Task: estimate the PBEsol result for a (001)-oriented CsF2 surface (I4/mmm, No. 139) (slab thickness = 10.7 Å).
Answer: density of states N(E) averaged over approximately E_F ± 0.2 eV 0.958 states/eV per atom

Q: What does PBEsol give for Sc incorporated on the Hf sublattice (Sc_Hf) in Hf2TaRu (P4/mmm, No. 123) (1/16 substitution)?
A: The density of states N(E) averaged over approximately E_F ± 0.4 eV is 0.870 states/eV per atom.

Q: What does HSE06 give for Ga substituting for Ge in HfTa2Ge2 (P4/mbm) (1 in 12) (remark: doubtful: it includes the strain energy of another functional's geometry)?
A: The substitution energy is -0.09 eV.

Q: What does r2SCAN give for a (11-20)-oriented SrFeO6I surface (P312, No. 149) (slab thickness = 10.4 Å) (remark: not the ground state)?
A: The ionization energy is 6.51 eV.